Simulation summary

crystal  space group  theory  remark  result
La3Zn3Si  Imm2, orthorhombic  DFT (r2SCAN)  -  elastic modulus c11 72.5 GPa; elastic modulus c12 46.1 GPa; elastic modulus c13 40.4 GPa; elastic modulus c22 94.1 GPa; elastic modulus c23 28.9 GPa; elastic modulus c33 84.9 GPa
C16H18Cs2N4O12V2  P-1, triclinic  r2SCAN+rVV10  -  elastic modulus c44 8.5 GPa; elastic modulus c55 12.9 GPa; elastic modulus c66 15.6 GPa; elastic modulus c14 -4.8 GPa; elastic modulus c15 -2.1 GPa; elastic modulus c16 22.3 GPa
VFeCoGe  F-43m, cubic  DFT (r2SCAN)  -  elastic modulus c11 292 GPa; elastic modulus c12 178 GPa; elastic modulus c44 133 GPa
LiBaAlF6  P2_1/c, monoclinic  DFT (r2SCAN)  -  elastic modulus c46 -2.5 GPa
Cu2SnF8  C2/m, monoclinic  DFT (r2SCAN)  -  elastic modulus c11 119 GPa; elastic modulus c12 26.3 GPa; elastic modulus c13 36.7 GPa; elastic modulus c22 147 GPa; elastic modulus c23 53.5 GPa; elastic modulus c33 79.8 GPa
Na2SrGeS4  R3c, rhombohedral  DFT (r2SCAN)  -  elastic modulus c11 53.6 GPa; elastic modulus c12 19.1 GPa; elastic modulus c13 19.9 GPa; elastic modulus c33 68.7 GPa; elastic modulus c44 18.2 GPa; elastic modulus c14 -2.8 GPa
KYP2O7  Cmcm, orthorhombic  DFT (r2SCAN)  elastically unstable  elastic modulus c11 138 GPa; elastic modulus c12 25.0 GPa; elastic modulus c13 48.3 GPa; elastic modulus c22 70.1 GPa; elastic modulus c23 8.2 GPa; elastic modulus c33 69.4 GPa
Pd3Bi2Sb  Cmcm  DFT (r2SCAN)  -  elastic modulus c44 40.8 GPa; elastic modulus c55 39.8 GPa; elastic modulus c66 17.7 GPa
Sc4Sb2O  I4/mmm, tetragonal  DFT (r2SCAN)  -  elastic modulus c11 190 GPa; elastic modulus c12 63.1 GPa; elastic modulus c13 65.7 GPa; elastic modulus c33 93.6 GPa; elastic modulus c44 33.8 GPa; elastic modulus c66 72.8 GPa
C6H3KN2O4  Cc, monoclinic  r2SCAN+rVV10  -  elastic modulus c46 1.9 GPa
AuZn15  P-6m2, hexagonal  DFT (r2SCAN)  -  elastic modulus c11 159 GPa; elastic modulus c12 67.2 GPa; elastic modulus c13 90.0 GPa; elastic modulus c33 93.8 GPa; elastic modulus c44 55.6 GPa
Ta6V7  R-3m, rhombohedral  DFT (r2SCAN)  -  elastic modulus c11 275 GPa; elastic modulus c12 177 GPa; elastic modulus c13 168 GPa; elastic modulus c33 297 GPa; elastic modulus c44 57.0 GPa; elastic modulus c14 -0.8 GPa
RbNa5Be8O11  P-1, triclinic  DFT (r2SCAN)  -  elastic modulus c44 26.8 GPa; elastic modulus c55 21.8 GPa; elastic modulus c66 58.6 GPa; elastic modulus c14 0.6 GPa; elastic modulus c15 -15.0 GPa; elastic modulus c16 8.1 GPa
ZnV2O6  P-31m, trigonal  DFT (r2SCAN)  -  elastic modulus c11 346 GPa; elastic modulus c12 158 GPa; elastic modulus c13 87.6 GPa; elastic modulus c33 204 GPa; elastic modulus c44 49.0 GPa; elastic modulus c15 -5.0 GPa
K3NiO2  P42/mnm  DFT (r2SCAN)  -  elastic modulus c11 68.6 GPa; elastic modulus c12 41.7 GPa; elastic modulus c13 19.1 GPa; elastic modulus c33 37.4 GPa; elastic modulus c44 8.8 GPa; elastic modulus c66 33.8 GPa
CrFe8  I4/mmm, tetragonal  DFT (r2SCAN)  -  elastic modulus c11 241 GPa; elastic modulus c12 124 GPa; elastic modulus c13 126 GPa; elastic modulus c33 231 GPa; elastic modulus c44 108 GPa; elastic modulus c66 114 GPa
USbAs  P4/nmm, tetragonal  DFT (r2SCAN)  -  elastic modulus c11 157 GPa; elastic modulus c12 76.8 GPa; elastic modulus c13 31.4 GPa; elastic modulus c33 124 GPa; elastic modulus c44 40.6 GPa; elastic modulus c66 71.5 GPa
Ba6Pt2Cu  C2/m, monoclinic  r2SCAN+rVV10  -  elastic modulus c46 2.6 GPa
V2Mo6Cr  P-3m1, trigonal  DFT (r2SCAN)  -  elastic modulus c11 392 GPa; elastic modulus c12 178 GPa; elastic modulus c13 194 GPa; elastic modulus c33 379 GPa; elastic modulus c44 126 GPa; elastic modulus c14 32.1 GPa
Fe7(AsO4)6  P-1, triclinic  r2SCAN+U  -  elastic modulus c45 -2.3 GPa; elastic modulus c46 -1.1 GPa; elastic modulus c56 0.9 GPa
ScNi4Au  F-43m, cubic  DFT (r2SCAN)  -  elastic modulus c11 280 GPa; elastic modulus c12 128 GPa; elastic modulus c44 92.5 GPa
LaTaN3  Cm, monoclinic  DFT (r2SCAN)  -  elastic modulus c44 114 GPa; elastic modulus c55 48.3 GPa; elastic modulus c66 126 GPa; elastic modulus c15 34.9 GPa; elastic modulus c25 -4.2 GPa; elastic modulus c35 -0.3 GPa
Sr2GeAsN  P2_1/m, monoclinic  DFT (r2SCAN)  -  elastic modulus c11 114 GPa; elastic modulus c12 22.0 GPa; elastic modulus c13 32.6 GPa; elastic modulus c22 89.7 GPa; elastic modulus c23 32.0 GPa; elastic modulus c33 84.5 GPa
HfCr6Ge6  Amm2, orthorhombic  DFT (r2SCAN)  -  elastic modulus c11 279 GPa; elastic modulus c12 33.4 GPa; elastic modulus c13 39.9 GPa; elastic modulus c22 177 GPa; elastic modulus c23 21.4 GPa; elastic modulus c33 188 GPa
Y4SiAsSe2  P2/m  DFT (r2SCAN)  -  elastic modulus c11 143 GPa; elastic modulus c12 39.0 GPa; elastic modulus c13 48.9 GPa; elastic modulus c22 143 GPa; elastic modulus c23 49.8 GPa; elastic modulus c33 127 GPa
TaSe3  P21/m  r2SCAN+rVV10  -  elastic modulus c11 63.3 GPa; elastic modulus c12 24.7 GPa; elastic modulus c13 41.5 GPa; elastic modulus c22 148 GPa; elastic modulus c23 33.7 GPa; elastic modulus c33 98.0 GPa
NbOF3  P212121  DFT (r2SCAN)  -  elastic modulus c44 37.0 GPa; elastic modulus c55 35.7 GPa; elastic modulus c66 27.0 GPa
Ba2CuPO  P2_1/m, monoclinic  DFT (r2SCAN)  -  elastic modulus c46 -0.3 GPa
LaRh2Pt  R-3m, rhombohedral  DFT (r2SCAN)  -  elastic modulus c11 254 GPa; elastic modulus c12 140 GPa; elastic modulus c13 105 GPa; elastic modulus c33 272 GPa; elastic modulus c44 55.8 GPa; elastic modulus c14 15.9 GPa
Ba2Rh2Sn  C2/c, monoclinic  DFT (r2SCAN)  -  elastic modulus c44 21.4 GPa; elastic modulus c55 18.5 GPa; elastic modulus c66 17.6 GPa; elastic modulus c15 -0.8 GPa; elastic modulus c25 2.4 GPa; elastic modulus c35 -0.2 GPa
NbMoSe4  P-6m2, hexagonal  r2SCAN+rVV10  -  elastic modulus c11 167 GPa; elastic modulus c12 49.8 GPa; elastic modulus c13 10.8 GPa; elastic modulus c33 49.2 GPa; elastic modulus c44 11.4 GPa
ErNiSi2  Cmcm, orthorhombic  DFT (r2SCAN)  -  elastic modulus c44 93.3 GPa; elastic modulus c55 76.0 GPa; elastic modulus c66 81.4 GPa